Task: estimate the DFT-HSE06 result for a Cu-for-Ga substitution (CuGa) in Al3Ga2NiSc3 (space group P31m, #157) (site fraction 1/6) (remark: doubtful: it includes the strain energy of another functional's geometry).
Answer: substitution energy 0.86 eV